{"formula": "Be2Cd3Te5", "sg": "No. 119", "xc": "r²SCAN", "average electron effective mass [mₑ]": 0.15}
{"formula": "BaS2Sn", "sg": "No. 11", "xc": "r²SCAN", "average electron effective mass [mₑ]": 0.65}
{"formula": "As2Mg", "sg": "No. 33", "xc": "r²SCAN", "average electron effective mass [mₑ]": 0.47}
{"formula": "Ba3La4O9", "sg": "R3", "xc": "MGGAC", "average electron effective mass [mₑ]": 0.76}
{"formula": "HgRb4Sb2", "sg": "No. 166", "xc": "r²SCAN", "average electron effective mass [mₑ]": 0.26}
{"formula": "C5HfSi4", "sg": "No. 156", "xc": "GFN1-xTB (tight binding)", "remark": "doubtful", "average electron effective mass [mₑ]": 7.29}
{"formula": "InAl6P4Sb3", "sg": "Cm", "xc": "TASK", "average electron effective mass [mₑ]": 0.35}
{"formula": "BiHf2NaO6", "sg": "No. 44", "xc": "PBEsol", "average electron effective mass [mₑ]": 0.62}
{"formula": "AgCl2Cs2F4Tl", "sg": "No. 139", "xc": "PBEsol", "average electron effective mass [mₑ]": 0.57}
{"formula": "BiSc3Se4Te2", "sg": "No. 8", "xc": "r²SCAN+rVV10", "average electron effective mass [mₑ]": 0.67}
{"formula": "Bi4Cl4OS3", "sg": "No. 156", "xc": "HSE06", "remark": "doubtful", "average electron effective mass [mₑ]": 0.92}
{"formula": "NaAg2BiCl6", "sg": "R3", "xc": "LDA", "average electron effective mass [mₑ]": 0.93}